DFT results

Calculations on CoTi2 [I4/mmm] with DFT (LDA) yield a density of states within about 0.2 eV of the Fermi level of 0.908 states/eV per atom, a mean Fermi velocity of 2.667 10⁵ m/s and a largest spin moment on one atom of 0.000 μB.
Calculations on WMoPt4 [P4/mmm] (+2.4% uniaxial strain along [001], other dimensions held) with OFR2 yield a density of states within about 0.2 eV of the Fermi level of 0.681 states/eV per atom, an energy relative to the unstrained cell of 10.98 meV/atom and a uniaxial stress, positive in tension of 9.591 GPa.
With r2SCAN+SOC, we obtain for BaCdGa [P6_3/mmc] a density of states within about 0.2 eV of the Fermi level of 0.921 states/eV per atom.
Calculations on CGaNbTi [P-3m1] with DFT (LDA) yield a density of states within about 0.2 eV of the Fermi level of 0.320 states/eV per atom.
With r2SCAN-L, we obtain for ZrNbRuC [P63mc] a density of states within about 0.2 eV of the Fermi level of 0.569 states/eV per atom.
With MS2, we obtain for Al3VZr2 [R-3m] a density of states within about 0.2 eV of the Fermi level of 0.742 states/eV per atom, a spin polarisation near the Fermi level of -3.85 % and a largest spin moment on one atom of 1.178 μB.
With DFT-PBEsol, we obtain for MoZn5 [Cmmm] a density of states within about 0.2 eV of the Fermi level of 0.361 states/eV per atom, a shear modulus (Hill average) of 66.09 GPa, a Young's modulus (Hill average) of 169.9 GPa, a Poisson's ratio (Hill average) of 0.285, a longitudinal speed of sound in a polycrystal of 5.098 km/s and a transverse speed of sound in a polycrystal of 2.796 km/s.
Calculations on CGe3PbSi3 [Amm2] ((010) biaxial strain, ε = +1.5%) with DFT (LDA) yield a density of states within about 0.2 eV of the Fermi level of 0.277 states/eV per atom, an energy relative to the unstrained cell of 1.883 meV/atom and a mean in-plane stress, positive in tension of 1.078 GPa.
With DFT-HSE06, we obtain for NiSbAs [Pmn21] a density of states within about 0.2 eV of the Fermi level of 0.330 states/eV per atom.
With mBEEF, we obtain for Al2NiPt [I-4m2] a density of states within about 0.2 eV of the Fermi level of 0.223 states/eV per atom, a mean Fermi velocity of 8.159 10⁵ m/s and an energy relative to the Fm-3m structure of 67.87 meV/atom.
Calculations on Au4Nb [I4/m] (uniaxial strain ε = -2.4% along [001]) with DFT-HSE06 yield a density of states within about 0.2 eV of the Fermi level of 0.684 states/eV per atom, an energy relative to the unstrained cell of 3.614 meV/atom and a uniaxial stress, positive in tension of -2.342 GPa.
With WC, we obtain for NbRh2Cu [P4/mmm] a density of states within about 0.2 eV of the Fermi level of 0.243 states/eV per atom and a mean Fermi velocity of 4.945 10⁵ m/s.